Calculated properties

Al (Fm-3m), free-standing 3.91 nm thick (111) film, 17 atomic layers by r2SCAN meta-GGA (remark: not checked against measurements) → excess energy over the bulk crystal (0 K) 0.047 eV/atom, excess energy per nominal surface area (0 K) 0.93 J/m²
ditantalum nitride (P-3m1, no. 164), geometry optimized at the r²SCAN level by HSE06 hybrid DFT → ballistic conductance per area (across the (0001) plane) 0.908 ×10¹⁵ S/m², ballistic conductance per area (across the (10-10) plane) 0.676 ×10¹⁵ S/m², ballistic conductance per area (across the (11-20) plane) 0.680 ×10¹⁵ S/m², ballistic conductance per area (across the (10-11) plane) 0.733 ×10¹⁵ S/m²
Si42C10O64 model of amorphous silicon oxycarbide containing 9 at.% carbon and no hydrogen, reaction Si-C + H2 → Si-H + H-C of one molecule with one Si-C bond, local environment of one typical 1.92 Å bond: 2 O and 2 C around the attacked Si, 4 Si around the leaving C, whose remaining bonds make 100°, 110° and 113° with that bond by r²SCAN+rVV10 (remark: not checked against measurements; the glass is a bond-switching model) → energy of the molecule beside the bond before it reacts (relative to the free gas and the empty glass) 1.46 eV
slab model of the tetragonal ZrO2 (110) surface (P42/nmc, free-standing, 8 cation layers), orientation given for a 3.6 × 3.6 × 5.2 Å bulk cell, uncapped film at its equilibrium in-plane lattice constants, areas referred to the as-cut film by r²SCAN+rVV10 (remark: this method missed its lab check) → change from the bulk in the spacing between cation layers 1 and 2 (counted from the surface, mean of both faces) 3.7 %, change from the bulk in the spacing between cation layers 2 and 3 (counted from the surface, mean of both faces) 1.9 %, change from the bulk in the spacing between cation layers 3 and 4 (counted from the surface, mean of both faces) 1.1 %, change from the bulk in the spacing between cation layers 4 and 5 (counted from the surface, mean of both faces) 0.9 %
Hf vacancy on Al-terminated D022 Al3Hf(112), surface atoms displaced to the lowest-energy structure found in the as-cut cell by RPBE (remark: the same calculation in r2SCAN missed its lab check on pure metals' adatoms; may not be converged with the cell's size) → migration barrier (along [11-1]) 4.26 eV
surface step CH3CH2OH* + I* → CH3CH2O* + HI* on the (111) face of copper by harmonic transition-state theory on optB88-vdW//rev-vdW-DF2 (remark: the same calculation in rev-vdW-DF2 missed its lab check on barriers; only an estimate, as no saddle converged) → log10 of the forward rate constant in s⁻¹ (200 °C, per site at unit coverages) -2.5, log10 of the forward rate constant in s⁻¹ (300 °C, per site at unit coverages) 0.1, log10 of the forward rate constant in s⁻¹ (400 °C, per site at unit coverages) 2.0, log10 of the backward rate constant in s⁻¹ (300 °C, per site at unit coverages) 11.6
gas-phase dissociation GaCl(NMe3) → GaCl + NMe3 by PBE0-D3(BJ)//ωB97X-D3(BJ) (remark: not checked against measurements) → bond dissociation energy at 0 K 0.59 eV
a stack of amorphous ZrO2 between TiN(001) electrodes with 5.2 more O per nm², interface 1 by r2SCAN meta-GGA (remark: one small model of the interface; the same calculation in HSE06 failed its lab check on electron barriers) → hole barrier from the Fermi level to the oxide's VBM 2.21 eV
SiOCH model surface of methylated a-SiO2 (2.8 Si-CH3/nm², 1.4 OH/nm²), reaction O-H* + HfCpCl3 → O-HfCl3* + CpH (HfCpCl3 = trichloro(cyclopentadienyl)hafnium), 1.45 nm² slab cell, gas phase at 10 Pa by transition-state theory on ωB97M-V//r²SCAN+rVV10 (remark: r2SCAN+rVV10 missed its lab check on sticking probabilities; one patch of a glass that a learned potential made; the slab may have a lower form; with estimated vibrations) → log10 of the rate constant of the reaction from the adsorbed state in s⁻¹ (250 °C) 0.2
CH3C(CH2)CH3 adsorbed on N-terminated ε-TaN(10-11) by optB88-vdW//rev-vdW-DF2 (remark: the same calculation in rev-vdW-DF2 missed its lab check on binding energies) → harmonic free energy of adsorption at 10 Pa (200 °C) -0.54 eV, harmonic free energy of adsorption at 10 Pa (300 °C) -0.26 eV, harmonic free energy of adsorption at 10 Pa (400 °C) 0.02 eV
AlH(N(CH3)3)(ads) → AlH(ads) + N(CH3)3(ads) on NiAl(110) (Al/Ni-terminated) by RPBE//rev-vdW-DF2 → activation barrier from the adsorbed reactant 0.49 eV
an N dangling bond (backed by two Si) near the interface of Si3N4 on the polar faces of GaN, 3.3 Å into the amorphous Si3N4 from interface 2, the N face, (000-1), of GaN against Si3N4, total charge 0, reaction: N• + H2 → N-H + H by HSE06 hybrid DFT (remark: one path at one site in one model; the released atom ends up bonded, not free; more than one step, with one saddle converged; not checked against measurements) → energy of the transition state relative to the neutral dangling bond alone and H2 in the gas 0.76 eV
half-Heusler MgCuSb (F-43m), r2SCAN structure by HSE06 + Boltzmann transport with a constant mean free path (remark: the same calculation in r2SCAN missed its lab check) → ordinary weak-field Hall coefficient at 295 K (negative if electron-like) 5.36 ×10⁻¹⁰ m³/C
clean Si(001)-(2×1) apart from the reaction site, reaction Cl* + H* → HCl(g) (recombinative desorption) at facing atoms of two dimer rows (Si-Cl and Ge-H), 2.36 nm² surface cell by transition-state theory on rev-vdW-DF2//r²SCAN+rVV10 (remark: r2SCAN+rVV10 missed its lab check on barriers; a state with two lone dangling bonds may have a lower, spin-polarized form; the products lie above the transition state) → log10 of the rate constant of crossing the barrier in s⁻¹ (400 °C) 2.8, log10 of the rate constant of crossing the barrier in s⁻¹ (600 °C) 5.2, log10 of the rate constant of crossing the barrier in s⁻¹ (800 °C) 6.8, log10 of the rate constant of crossing the barrier in s⁻¹ (1000 °C) 7.8
clean (0001) surface of ruthenium, reaction Ru(PhEt)(Et-chd) → Ru(PhEt)* + Et-chd* (Ru(PhEt)(Et-chd) = (1-ethyl-1,4-cyclohexadiene)(ethylbenzene)ruthenium) at a full inhibitor layer of aniline (bound by aniline → C6H6N* + ½ H2; 1.9 per nm²), 1.57 nm² supercell by rev-vdW-DF2//r²SCAN+rVV10 (remark: not checked against measurements; an unconfirmed saddle; the inhibitors move aside, over an unknown barrier) → transition-state energy (relative to the separated reactants) 1.42 eV, activation barrier (from the adsorbed state) 2.36 eV, shift of the transition-state energy by the inhibitor (inhibited less uninhibited surface, each at its best site) 3.08 eV
pristine tungsten (110) substrate, C atom (in C2H5; bonded to 2 H and C, and to 3 W of the surface) of reacted GaEt3 (split into C4H10Ga (on W) and C2H5 (on W)), coverage = 0.88/nm2 by r²SCAN on r²SCAN+rVV10 geometries (remark: other products may be lower) → Bader charge of C (ground state) -0.55 e, Bader charge of C (with the core hole, counting its charge) -1.23 e, adsorbate's gain of Bader electrons with the core hole (which overstates the charge transfer) 0.72
gaseous ScF, name: scandium monofluoride by CCSD(T)//ωB97X-D3(BJ) (remark: not checked against measurements) → vertical electron affinity 0.67 eV, adiabatic electron affinity 0.76 eV, anion vertical detachment energy 0.92 eV
a 2-atom Sn cluster on bare β-Mo2N(001), lowest form found, unreacted with the surface by DFT (PBEsol) (remark: the same calculation in r2SCAN+rVV10 missed its lab check; the program warned about an electronic state) → binding energy per atom against free atoms (positive if bound) 4.28 eV
MgO (Fm-3m), Se on O's site by r²SCAN with HSE06 band edges (remark: such peaks were too low in GaN) → emission peak if radiative (electron capture at charge +1) 4.39 eV
cubic indium(III) oxide, magnesium–fluorine complex (MgIn–FO), lowest-energy structure taken separately for each charge by DD-r²SCAN (remark: not checked against measurements) → relaxation volume (charge +1, Fermi level at the valence band top) -1.5 Å³, relaxation volume (charge +1, Fermi level at the conduction band bottom) 4.2 Å³
a-Al2O3 with a surface OH coverage of 7.2 per nm², reaction O-H* + MoO2Br2 → O-MoO2Br* + HBr, 1.11 nm² supercell by HSE06-D3(BJ)//r²SCAN+rVV10 (remark: r2SCAN+rVV10 missed its lab check on barriers; one patch of a glass that a learned potential made; other bonds change too; the slab has a lower form) → transition-state energy (relative to the separated reactants) -1.16 eV
gas-phase reaction CrO2 → CrO + O by a collision-limit estimate on ωB97M-V//PBE0-D3(BJ) (remark: not checked against measurements; unsure, as CCSD(T) disagrees) → log10 of an upper bound on the high-pressure rate constant in s⁻¹ (200 °C) -37.4, log10 of an upper bound on the high-pressure rate constant in s⁻¹ (300 °C) -27.9, log10 of an upper bound on the high-pressure rate constant in s⁻¹ (400 °C) -21.3
clean (110) surface of molybdenum, reaction [C4H7O]* + MoCl5 → Cl* + [C4H7O]MoCl4* at a full inhibitor layer of butanal (bound by butanal → C4H7O* + ½ H2; 5.9 per nm²), less one molecule per cell,, 1.54 nm² supercell by r²SCAN+rVV10 (remark: not checked against measurements) → reaction energy (from the separated reactants to the adsorbed products) -2.09 eV
Ga-doped tetragonal (P42/nmc) Hf0.5Zr0.5O2 with Ga on 6.25% of cation sites and compensating vacancies on 1.56% of O sites, epitaxial constraint: polar phase (001), biaxial strain -3%, orientation of lowest energy for this phase, 1 SQS, Hf15Zr15Ga2O63 by DFT-LDA (remark: not checked against measurements) → shortest edge of the pseudocubic cell 4.836 Å, middle edge of the pseudocubic cell 5.030 Å, longest edge of the pseudocubic cell 5.152 Å
wurtzite Al0.75Sc0.25N with In on 2.08% of the cation sites, stress-free, one quasi-random Al35Sc12InN48 cell, lowest unconstrained path found for polarization reversal in 48 formula units by HSE06 on r²SCAN+rVV10 geometries (remark: not checked against measurements) → switching barrier 75.1 meV per formula unit
the reaction CCHC* → CHC* + C* on Rh(111) precovered with 13.9 O per nm², 1.01 nm² cell by rev-vdW-DF2 (remark: this method missed its lab check on clean surfaces' barriers; the surface itself rearranges; the layer rearranges into a higher form than its reference, and a lower one may exist; an adsorbed state may be short-lived; the saddle has no imaginary mode on a rigid slab; the barrier may be too low, as DFT didn't follow the whole path) → activation barrier from the adsorbed reactant 2.24 eV
a-In–Ga–Zn–O with cation ratio In:Ga:Zn = 5:1:3, O atom (bonded to 3 In and 1 Zn at 1.98 to 2.26 Å), pristine, quenched model 4 by HSE06 on r²SCAN geometries (remark: such values missed their lab check; a learned potential made the glass) → quadrupole coupling C_Q of ¹⁷O 2.40 MHz
C11b Zr2Cu, geometry optimized at the r²SCAN level by r²SCAN + spin-orbit coupling + Boltzmann transport with a constant mean free path (remark: the same calculation in r2SCAN missed its lab check; the lattice has imaginary phonons at 295 K in one or more functionals; the mean Hall coefficient's sign depends on the scattering that is assumed) → ordinary weak-field Hall coefficient at 295 K (negative if electron-like) (field along a) -3.42 ×10⁻¹⁰ m³/C, ordinary weak-field Hall coefficient at 295 K (negative if electron-like) (field along c) -2.75 ×10⁻¹⁰ m³/C, ordinary weak-field Hall coefficient at 295 K (negative if electron-like) (averaged over directions) -3.20 ×10⁻¹⁰ m³/C
the Σ19 (331)[1-10] symmetric tilt grain boundary in L12 Al3Sc by DFT (PBEsol) (remark: not checked against measurements) → grain boundary energy 1.078 J/m²
InGaZnO4 in the amorphous phase, O atom (bonded to 2 In and 1 Zn; 3.02 Å from the defect) at interstitial H (charge -1; as a hydroxyl; nearest metals Ga at 2.5 Å, In at 2.6 Å, Zn at 2.8 Å, Zn at 2.9 Å and In at 3.1 Å) by r2SCAN meta-GGA (remark: such values missed their lab check; a learned potential made the glass; it may ionize in a larger cell; metals trap two of the electrons, and in HSE06 such forms are almost never as stable as charge +1) → quadrupole coupling C_Q of ¹⁷O 4.18 MHz, field-gradient asymmetry η 0.66
the gas-phase reaction TaCl4(dmae) → TaCl4 + dmae, dmae: 2-dimethylaminoethoxo by a collision-limit estimate on ωB97M-V//PBE0-D3(BJ) (remark: not checked against measurements; unsure, as CCSD(T) disagrees) → log10 of an upper bound on the high-pressure rate constant in s⁻¹ (200 °C) -29.6, log10 of an upper bound on the high-pressure rate constant in s⁻¹ (300 °C) -20.7, log10 of an upper bound on the high-pressure rate constant in s⁻¹ (400 °C) -14.5
gas-phase dissociation SiH3(NC4H8)⁺ → SiH3 + NC4H8⁺ (rearranged), ligand: pyrrolidino by ωB97M-V//ωB97X-D3(BJ) (remark: not checked against measurements) → dissociation energy at 0 K 1.23 eV